Simulation summary

r2SCAN+rVV10 run on Si substituting for Al at the coincidence interface of Al-terminated θ-CuAl2(001) with two sheets of graphene, most stable site, one solute atom per 1.08 nm², matched at 3:20 surface cells, rotated by 15°, graphene strained by 3.5% and -0.4% (remark: an idealized interface, with no sites tried inside the graphene) finished: shortest Si–Cu interatomic distance involving the solute = 2.39 angstrom, shortest Si–Al interatomic distance involving the solute = 2.48 angstrom, Bader charge on the Si solute atom = -1.14 e, volume of the Voronoi polyhedron around the Si solute = 19.6 Å^3